DFT results

[r2SCAN+rVV10] W(110) (clean surface), dimethylbis(methylcyclopentadienyl)hafnium adsorbed on a full inhibitor layer of acetylacetone (enol) (bound by Hacac → C5H7O2* + ½ H2; 2.7 per nm²), supercell area of 1.48 nm²: closest H···H contact between the adsorbed molecule and the inhibitor layer = 2.02 angstrom, h(Hf) of the precursor above the uppermost heavy atom of the unperturbed layer = 3.7 angstrom, net Bader charge on the adsorbed molecule = 0.00 e
[transition-state theory on ωB97M-V//r2SCAN+rVV10] amorphous SiO2 with 4.1 Si-CH3 per nm², reaction Ru(PhEt)(Et-chd) → Ru(PhEt)* + Et-chd (Ru(PhEt)(Et-chd) = (1-ethyl-1,4-cyclohexadiene)(ethylbenzene)ruthenium), 1.45 nm² cell, gas at 10 Pa (remark: r2SCAN+rVV10 missed its lab check on sticking probabilities; a lower path may exist; an upper limit; from a constrained structure, not a true saddle; may include the release of crowding strain; one patch of a glass that a learned potential made; the slab may have a lower form; with estimated vibrations): Arrhenius activation energy Ea with the adsorbed state as initial state, T = 250 °C = 2.81 eV, log10(k/s⁻¹) from the adsorbed state at 250 °C = -16.6, decadic logarithm of the reaction probability per incident molecule at 250 °C = -27.8
[rev-vdW-DF2//r2SCAN+rVV10] Mo(110), with half a layer of O in threefold hollows (2×1), reaction [C6H6N]* + MoO2Cl2 → Cl* + [C6H6N]MoO2Cl at a full inhibitor layer of aniline (bound by aniline → C6H6N* + ½ H2; 3.9 per nm²), 1.82 nm² cell (remark: not checked against measurements; from a constrained structure, not a true saddle): transition-state energy referenced to the reactants at infinite separation = 1.06 eV, reaction barrier from the adsorbed state = 1.51 eV
[transition-state theory on optB88-vdW//r2SCAN+rVV10] Ru(0001) (clean surface), reaction Ru(tmm)(CO)3 → Ru(tmm)(CO)2* + CO* (Ru(tmm)(CO)3 = tricarbonyl(trimethylenemethane)ruthenium) at a full inhibitor layer of pinacolborane (bound by HBpin → BC6H12O2* + ½ H2; 2.5 per nm²), at a gas pressure of 10 Pa, in a 1.57 nm² simulation cell (remark: not checked against measurements; from a constrained structure, not a true saddle; the inhibitors move aside, over an unknown barrier; the top may be a constrained point on the way into the layer; with estimated vibrations): log10(k/s⁻¹) from the adsorbed state at 250 °C = -22.5
[transition-state theory on r2SCAN+rVV10] amorphous HfO2 with 6.7 OH per nm², (cyclopentadienyl)tris(dimethylamido)hafnium adsorbed on a full inhibitor layer of 1-octanethiol (bound by OctSH + OH* → C8H17S* + H2O; 4.2 per nm²), 1.19 nm² cell (remark: not checked against measurements; one patch of a glass that a learned potential made; with estimated vibrations): log10 of the rate coefficient for molecular desorption in s⁻¹ at 150 °C = 12.0
[r2SCAN+rVV10] clean TiN (100) facet, MoCl5 adsorbed on a full inhibitor layer of 2,2,6,6-tetramethyl-3,5-heptanedione (enol) (bound by Hthd → C11H19O2* + ½ H2; 1.7 per nm²), less one molecule per cell,, supercell area of 1.78 nm² (remark: its electronic state is in doubt): closest Cl···Ti contact, Cl of the molecule to Ti of the surface = 2.42 angstrom, h(Mo) of the precursor above the uppermost heavy atom of the unperturbed layer = -3.2 angstrom, net Bader charge on the adsorbed molecule = -1.59 e
[transition-state theory on optB88-vdW//r2SCAN+rVV10] amorphous Al2O3 with 7.2×10¹⁴ OH/cm², reaction O-H* + GaCl3 → O-GaCl2* + HCl at a full inhibitor layer of aniline (bound by aniline + OH* → C6H6N* + H2O; 4.5 per nm²), less one molecule per cell,, at a gas pressure of 10 Pa, in a 1.11 nm² simulation cell (remark: not checked against measurements; one patch of a glass that a learned potential made; the slab has a lower form; with estimated vibrations): log₁₀ of the net reaction rate per surface site (s⁻¹) at 150 °C, side reactions ignored = 1.6, log₁₀ of the net reaction rate per surface site (s⁻¹) at 250 °C, side reactions ignored = 1.8, log₁₀ of the net reaction rate per surface site (s⁻¹) at 350 °C, side reactions ignored = 1.3
[rev-vdW-DF2//r2SCAN+rVV10] (0001) face of 4H-SiC with a single hydrogen atom on every outermost silicon, reaction Si-H* + MoCl5 → Si-Cl* + MoHCl4, supercell area of 0.98 nm² (remark: not checked against measurements; on the hexagonally stacked one of this polytype's two terraces): final-state energy with products adsorbed, relative to reactants at infinite separation = -0.58 eV, energy of the separated products relative to the separated reactants = -0.23 eV, reaction energy for desorption of the gaseous product = 0.34 eV
[r2SCAN+rVV10] Cu(111) (clean surface), reaction [C8H17S]* + RuO4 → [C8H17S]ORuO3* at a full inhibitor layer of 1-octanethiol (bound by OctSH → C8H17S* + ½ H2; 6.1 per nm²), supercell area of 1.48 nm² (remark: not checked against measurements; from a constrained structure, not a true saddle; the top may be a constrained point on the way into the layer): transition-state energy referenced to the reactants at infinite separation = 1.36 eV
[r2SCAN+rVV10] amorphous RuO2 film on Ru(0001) bearing 3.8 OH/nm² (model of the native oxide on Ru), full inhibitor layer of butylphosphonic acid (bound by BuPO3H2 + OH* → PC4H10O3* + H2O), 1.57 nm² supercell, coverage of 3.8 molecules/nm² (remark: one patch of a glass that a learned potential made; sensitive to the site; some protons have moved): mean surface-adsorbate O-Ru bond length = 2.10 angstrom, mean Bader charge of the largest adsorbed fragment of a molecule = -0.51 e, change in cell dipole moment relative to the uninhibited surface, positive with the positive end outward = 0.41 e Å
[transition-state theory on HSE06-D3(BJ)//r2SCAN+rVV10] NH2/H-terminated Si(100)-(2×1) (one of each per dimer, all NH2 on the same side of the dimer row), reaction Si-H* + Ru(EtCp)2 → Si-Ru(EtCp)* + EtCpH (Ru(EtCp)2 = bis(ethylcyclopentadienyl)ruthenium) at a full inhibitor layer of butanethiol (bound by BuSH + NH2* → C4H9S* + NH3; 3.4 per nm²), less one molecule per cell,, at a gas pressure of 10 Pa, in a 1.18 nm² simulation cell (remark: not checked against measurements; a spectator ligand has slipped on or left its metal; an unconfirmed saddle; crowded by its periodic images; its electronic state is in doubt; the separated products may be too high; with estimated vibrations): log₁₀ of the net reaction rate per surface site (s⁻¹) at 150 °C, side reactions ignored = -21.1, log₁₀ of the net reaction rate per surface site (s⁻¹) at 250 °C, side reactions ignored = -17.7, log₁₀ of the net reaction rate per surface site (s⁻¹) at 350 °C, side reactions ignored = -15.3